{"compound": "Ti2MnPtC", "space_group": "P4/mmm", "method": "r²SCAN", "CIE L*": 75, "a*": -6, "yellowness (b*)": 2, "CIELAB chroma C*": 6}
{"compound": "Zr2Se2S", "space_group": "Immm", "method": "r²SCAN", "CIE L*": 60, "a*": -3, "yellowness (b*)": 2, "CIELAB chroma C*": 4}
{"compound": "In2 Mg2 Sr1", "space_group": "I4/mmm, no. 139", "method": "r²SCAN", "CIE L*": 82, "a*": 1, "yellowness (b*)": 14, "CIELAB chroma C*": 14}
{"compound": "Ag1 Pd4 Zn5", "space_group": "P4/mmm, no. 123", "method": "r²SCAN", "CIE L*": 82, "a*": 3, "yellowness (b*)": 14, "CIELAB chroma C*": 14}
{"compound": "Au1 Rh2 Zr1", "space_group": "P4/mmm, no. 123", "method": "r²SCAN", "CIE L*": 81, "a*": -2, "yellowness (b*)": -2, "CIELAB chroma C*": 3}
{"compound": "Pd4 Ti2 Zn3", "space_group": "C2/m, no. 12", "method": "r²SCAN", "CIE L*": 78, "a*": 1, "yellowness (b*)": 2, "CIELAB chroma C*": 2}
{"compound": "Ba1 Rh3 Si6", "space_group": "Cmcm, no. 63", "method": "r²SCAN", "CIE L*": 74, "a*": 1, "yellowness (b*)": 1, "CIELAB chroma C*": 1}
{"compound": "Mo1 Ru4 Sc3", "space_group": "P4/mmm, no. 123", "method": "r²SCAN", "CIE L*": 78, "a*": 3, "yellowness (b*)": 1, "CIELAB chroma C*": 3}
{"compound": "Ir3 Sn2 Sr1", "space_group": "P6/mmm, no. 191", "method": "r²SCAN", "CIE L*": 82, "a*": -1, "yellowness (b*)": 14, "CIELAB chroma C*": 14}
{"compound": "CaPdAsO6", "space_group": "P312", "method": "r²SCAN", "CIE L*": 48, "a*": -3, "yellowness (b*)": -10, "CIELAB chroma C*": 10}
{"compound": "Cu4 Ga3 Pd1 Sr2", "space_group": "P-4m2, no. 115", "method": "r²SCAN", "CIE L*": 83, "a*": -1, "yellowness (b*)": 3, "CIELAB chroma C*": 3}
{"compound": "Al2 Pd1 Zr1", "space_group": "Cmcm, no. 63", "method": "r²SCAN", "CIE L*": 78, "a*": 1, "yellowness (b*)": 5, "CIELAB chroma C*": 5}
{"compound": "Au1 Be3 Rh2", "space_group": "P4/mmm, no. 123", "method": "r²SCAN", "CIE L*": 79, "a*": -3, "yellowness (b*)": 2, "CIELAB chroma C*": 3}
{"compound": "Hf1 In2 Zr5", "space_group": "Pbam, no. 55", "method": "r²SCAN", "CIE L*": 80, "a*": 0.00, "yellowness (b*)": 2, "CIELAB chroma C*": 2}
{"compound": "Ba1 O6 Pd1 Ru1", "space_group": "P312, no. 149", "method": "r²SCAN", "CIE L*": 58, "a*": 4, "yellowness (b*)": 1, "CIELAB chroma C*": 5}
{"compound": "Cu1 Ir1 Pd1 Sn1", "space_group": "F-43m, no. 216", "method": "r²SCAN", "CIE L*": 77, "a*": -4, "yellowness (b*)": 9, "CIELAB chroma C*": 10}
{"compound": "Au3 Fe1 Sc4", "space_group": "P4/mmm, no. 123", "method": "r²SCAN", "CIE L*": 69, "a*": 10, "yellowness (b*)": 7, "CIELAB chroma C*": 13}
{"compound": "In2 Ir1 La8", "space_group": "C2/m, no. 12", "method": "r²SCAN", "CIE L*": 82, "a*": 0.00, "yellowness (b*)": 0.00, "CIELAB chroma C*": 0.00}
{"compound": "Bi1 P3 Se2 Y6", "space_group": "C2/m, no. 12", "method": "r²SCAN", "CIE L*": 59, "a*": 1, "yellowness (b*)": -5, "CIELAB chroma C*": 5}
{"compound": "In1 Pd1 Zn2", "space_group": "Cmcm, no. 63", "method": "r²SCAN", "CIE L*": 85, "a*": -2, "yellowness (b*)": 2, "CIELAB chroma C*": 3}
{"compound": "As2 Ba1 Ni4", "space_group": "R-3m, no. 166", "method": "r²SCAN", "CIE L*": 74, "a*": 5, "yellowness (b*)": 6, "CIELAB chroma C*": 8}
{"compound": "Ni1 W1", "space_group": "P21/m, no. 11", "method": "r²SCAN", "CIE L*": 80, "a*": -1, "yellowness (b*)": 1, "CIELAB chroma C*": 2}
{"compound": "ZrCu3Zn", "space_group": "P21/m", "method": "r²SCAN", "CIE L*": 80, "a*": 0.00, "yellowness (b*)": 8, "CIELAB chroma C*": 8}
{"compound": "Ir1 Mg6 Rh2", "space_group": "P-3m1, no. 164", "method": "r²SCAN", "CIE L*": 80, "a*": 2, "yellowness (b*)": 9, "CIELAB chroma C*": 9}
{"compound": "Au3 Pd4 Sn2", "space_group": "C2/m, no. 12", "method": "r²SCAN", "CIE L*": 77, "a*": 4, "yellowness (b*)": 5, "CIELAB chroma C*": 6}
{"compound": "Pd1 Sc2 Zn6", "space_group": "C2/m, no. 12", "method": "r²SCAN", "CIE L*": 79, "a*": 2, "yellowness (b*)": 5, "CIELAB chroma C*": 6}
{"compound": "Pd6Ga2As", "space_group": "P-62m", "method": "r²SCAN", "CIE L*": 81, "a*": -4, "yellowness (b*)": 6, "CIELAB chroma C*": 7}
{"compound": "Sc4Ir3Pd", "space_group": "P4/mmm", "method": "r²SCAN", "CIE L*": 77, "a*": 5, "yellowness (b*)": 19, "CIELAB chroma C*": 20}
{"compound": "Au4GaAl", "space_group": "P4/mmm", "method": "r²SCAN", "CIE L*": 86, "a*": -1, "yellowness (b*)": 5, "CIELAB chroma C*": 5}
{"compound": "Ba2 Ge3 In6", "space_group": "P-62m, no. 189", "method": "r²SCAN", "CIE L*": 82, "a*": 2, "yellowness (b*)": -3, "CIELAB chroma C*": 3}
{"compound": "Sc2ZrRu", "space_group": "Imm2", "method": "r²SCAN", "CIE L*": 76, "a*": 0.00, "yellowness (b*)": -1, "CIELAB chroma C*": 1}
{"compound": "Pd7GeAs2", "space_group": "I4/mmm", "method": "r²SCAN", "CIE L*": 82, "a*": -1, "yellowness (b*)": 8, "CIELAB chroma C*": 8}